With r2SCAN, we obtain for Au2Yb (I4/mmm) a calculated energy gap of 0.00 eV.

With HSE06, we obtain for HfSrF6 (Fm-3m) a calculated energy gap of 9.26 eV.

Calculations on Ir2Sr2Na2O9 (P321) with r2SCAN yield a calculated energy gap of 0.74 eV.

Calculations on protactinium nitride (PaN) (P6_3/mmc) with r2SCAN yield a calculated energy gap of 0.00 eV.

With r2SCAN, we obtain for Fe4LiNa3O8 (P4_332) a calculated energy gap of 1.34 eV.

Calculations on MoNaOF2 (Imma) with r2SCAN yield a calculated energy gap of 1.22 eV.

With r²SCANh, we obtain for Li7N2Cl (Cmmm) a calculated energy gap of 2.74 eV.

Calculations on Au3AgI4 (C2/m) with HSE06 yield a calculated energy gap of 2.15 eV.